Simulation summary

We ran PBE+D4 on a neutral Bi-on-Se antisite (Bi_Se) (site 3 of 3) in nevskite (bismuth monoselenide) (36-atom cell, Bi-rich) (remark: doubtful: it includes the strain energy of another functional's geometry) and found that its defect formation energy is 0.16 eV.
When a neutral vacant Th site (Va_Th) (6-fold site) in Al2Th3 (space group P4/mbm, tetragonal) (30-atom cell, Th-rich) is calculated with r²SCAN, the defect formation energy is 2.79 eV.
We ran PBE+D3(BJ) on a neutral Hg vacancy in Hg2SiO4 (space group Fddd) (28-atom cell, from the pure elements) and found that its defect formation energy is 3.66 eV.
We ran rev-vdW-DF2 on a neutral vacant B site (Va_B) (site 1 of 2) in BN (boron nitride) (space group P-6m2, hexagonal) (48-atom cell, B-rich) and found that its defect formation energy is 10.03 eV.
When a neutral native S interstitial (S_i) in cubic disodium sulfide (48-atom cell, Na-rich) is calculated with GGA-PBE, the defect formation energy is 4.10 eV.
When a neutral Pd-on-Au antisite (Pd_Au) in AuPd2 (space group Immm, orthorhombic) (27-atom cell, Au-rich) is calculated with PET-MAD-S 1.6 (machine-learned potential), the defect formation energy is 0.32 eV.
We ran rev-vdW-DF2 on a neutral Mo-on-Se antisite (Mo_Se) in MoOSe (space group P2_13, cubic) (24-atom cell, from the pure elements) (remark: doubtful: it includes the strain energy of another functional's geometry) and found that its defect formation energy is 2.29 eV.
We ran MACE-MPA-0 (machine-learned potential) on a neutral vacant W site (Va_W) (8-fold site) in As3W2 (space group C2/m, monoclinic) (30-atom cell, As-rich) and found that its defect formation energy is 1.12 eV.
We ran PBE+D3(BJ) on a neutral Se-on-S antisite (Se_S) in ordered InSe0.75S0.25 (space group P3m1, trigonal) (32-atom cell, from the pure elements) and found that its defect formation energy is 0.19 eV.
We ran GGA-PBE on a neutral Ru vacancy (next to 8 Al, 1 Cu and 5 Ru) in RuCuAl2 (space group Amm2) (24-atom cell, from the pure elements) (remark: doubtful: it includes the strain energy of another functional's geometry) and found that its defect formation energy is 1.59 eV.
We ran GGA-PBE on a neutral vacant S site (Va_S) (site 2 of 3) in ordered HfS1.5Te0.5 (space group P3m1, trigonal) (24-atom cell, from the pure elements) (remark: doubtful: it includes the strain energy of another functional's geometry) and found that its defect formation energy is 4.08 eV.
When a neutral vacant S site (Va_S) in ReSTe (space group I-4m2, tetragonal) (24-atom cell, from the pure elements) is calculated with GGA-PBEsol (remark: doubtful: it includes the strain energy of another functional's geometry), the defect formation energy is 4.55 eV.
We ran rev-vdW-DF2 on a neutral S-on-Si antisite in orthorhombic SiS2 (space group Ibam) (36-atom cell, S-rich) and found that its defect formation energy is 1.56 eV.
When a neutral Bi-on-Te antisite in Bi2O2Te (space group I4/mmm) (25-atom cell, from the pure elements) is calculated with PET-OMat-S (machine-learned potential), the defect formation energy is 1.53 eV.
When a neutral vacant As site (Va_As) (site 2 of 7) in AlAs7In6 (space group P1, triclinic) (28-atom cell, from the pure elements) is calculated with r²SCAN, the defect formation energy is 2.78 eV.
When a neutral Sn vacancy in SnGe3 (space group Fmm2) (32-atom cell, Sn-rich) is calculated with r²SCAN, the defect formation energy is 2.59 eV.